Calculated properties

## Sr3Ga3Ge2NbO14 in P321, Al substituting for Ga, 1 in 6
r2SCAN0 results
calculated largest gap near E_F: 6.386 eV
calculated energy gap between occupied and unoccupied states: 6.386 eV

## Sc3Al3N2O6 in C2/m
RS-DDH results
calculated largest gap near E_F: 4.949 eV
calculated energy gap between occupied and unoccupied states: 4.949 eV

## FrRbMnF₅ in Pmmm, chlorine at the fluorine position (5-fold site), 1-in-20 replacement
r2SCAN+rVV10 results
calculated largest gap near E_F: 1.293 eV
calculated energy gap between occupied and unoccupied states: 1.293 eV

## In₄NP₃ in Amm2, arsenic at the nitrogen position, 1-in-4 replacement
HISS results
calculated largest gap near E_F: 0.445 eV
calculated energy gap between occupied and unoccupied states: 0.445 eV

## KAg₃ZrSe₄ in P4̄3m
DD-PBE0 results
calculated largest gap near E_F: 2.531 eV
calculated energy gap between occupied and unoccupied states: 2.531 eV

## MgCN₂ in R3̄m, arsenic at the carbon position, 1-in-8 replacement
HSEsol results
calculated largest gap near E_F: 1.476 eV
calculated energy gap between occupied and unoccupied states: 1.476 eV
net μ_spin per cell: 1 μ_B
largest on-site spin moment: 0.238 μ_B

## KICl2 in C2/c, neutral Cl vacancy, 32-atom cell
HSE12 results
remark: doubtful
calculated largest gap near E_F: 2.417 eV

## SnGe₅Si₂ in Pm, neutral silicon antisite on the tin site, cell size N_atoms = 32
HSE06 results
calculated largest gap near E_F: 0.406 eV
calculated energy gap between occupied and unoccupied states: 0.406 eV

## calcium titanate-type MgAl₂O₄, zinc at the magnesium position, 1-in-6 replacement
HSE06 results
calculated largest gap near E_F: 6.700 eV
calculated energy gap between occupied and unoccupied states: 6.700 eV

## Ag2HgSnS3Se in Cm
HSE06 results
calculated largest gap near E_F: 0.832 eV
calculated energy gap between occupied and unoccupied states: 0.832 eV

## ZrI₂Cl in Amm2, fluorine at the chlorine position, 12.5% F doping
HISS results
remark: doubtful
calculated largest gap near E_F: 1.190 eV
calculated energy gap between occupied and unoccupied states: 1.190 eV

## Cs₂CaCd₂Te₄ in C2/m
PBEsol results
remark: doubtful: it relaxed to a cell whose proportions differ from the given one's by over 8%
calculated largest gap near E_F: 1.520 eV
calculated energy gap between occupied and unoccupied states: 1.520 eV